When Ag2AlCl6Na (space group Fm-3m) is calculated with HSE06, the electron effective mass is 0.42 m_e.